Computed values

- orthorhombic Sr2Si: r2SCAN, of the electrons alone, at long wavelengths refraction index 3.530, n_max − n_min 0.104
- triclinic NaAlSi3O8 in No. 2: r2SCAN, of the electrons alone, at long wavelengths refraction index 1.534, n_max − n_min 0.011; vs measured: refractive index 1.529 (albite, average), size of the birefringence 0.008 (albite, single crystal, at 589 nm, maximum birefringence)
- scheelite-type NaReO4: r2SCAN, of the electrons alone refraction index 1.739, n_max − n_min 0.073
- orthorhombic Na3Sm2(BO3)3 in No. 38: r2SCAN, of the electrons alone, at long wavelengths refraction index 1.733, n_max − n_min 0.032
- scheelite SmVO4: r2SCAN, of the electrons alone, at long wavelengths refraction index 2.135, n_max − n_min 0.086
- Na3Ac3Se2S4 in P-3m1: r2SCAN, of the electrons alone, at long wavelengths refraction index 2.156, n_max − n_min 0.203
- rhombohedral LiVO3 in No. 161: r2SCAN, of the electrons alone, at long wavelengths refraction index 2.330, n_max − n_min 0.289
- rhombohedral Rb4Nb3SbO12 in No. 166: r2SCAN, of the electrons alone, at long wavelengths refraction index 2.314, n_max − n_min 0.022
- orthorhombic Hg2Ta2O7 in No. 74: r2SCAN, of the electrons alone, at long wavelengths refraction index 2.476, n_max − n_min 0.097
- Sb2SeS2 in P3m1: r2SCAN, of the electrons alone, at long wavelengths refraction index 3.852, n_max − n_min 1.563
- monoclinic CsLi2(OH)3 in No. 11: r2SCAN, of the electrons alone refraction index 1.598, n_max − n_min 0.009
- trigonal TlPt2S3 in No. 164: r2SCAN, of the electrons alone, at long wavelengths refraction index 3.500, n_max − n_min 0.389